crystal & case & theory & remark & O 1s binding energy shift without final-state effects, relative to the O average in the defect-free film [eV] & O 1s binding energy shift without final-state effects, relative to the same atom in the absence of the defect [eV] \\
\hline
amorphous InGaZnO4 with a low mass density of 5.24 g cm⁻³ & O atom (bonded to 1 In and 2 Ga; 3.59 Å from the defect) at interstitial H (charge +1; as a hydroxyl; nearest metals Ga at 2.4 Å, Ga at 2.5 Å, Ga at 2.5 Å, Ga at 2.6 Å and Zn at 2.8 Å) & r²SCAN & not checked against measurements; a learned potential made the glass; without the cell's charged background, about 0.2 eV higher per unit of positive charge; with the core hole its sign may differ & 0.23 & 0.12 \\